We ran GFN1-xTB (tight binding) on a 2D sheet of S<sub>2</sub>Ti (biaxial strain ε<sub>∥</sub> = +2%) and found that its calculated band gap is 0.55 eV. We ran HSE06 on Mg<sub>4</sub>S<sub>3</sub>Te<sub>3</sub>Zn<sub>2</sub> (P3m1, No. 156) (with the lattice vectors of Cd<sub>4</sub>Zn<sub>2</sub>S<sub>3</sub>Te<sub>3</sub>) and found that its calculated band gap is 2.11 eV. We ran r²SCAN on O<sub>9</sub>Pb<sub>3</sub>TaTi<sub>2</sub> (P-3m1, No. 164) (with the lattice vectors of Ba<sub>3</sub>TaTi<sub>2</sub>O<sub>9</sub>) and found that its calculated band gap is 0.00 eV. We ran HSE06@PBE on In<sub>4</sub>SSe<sub>3</sub> (P3m1, No. 156) and found that its calculated band gap is 1.11 eV.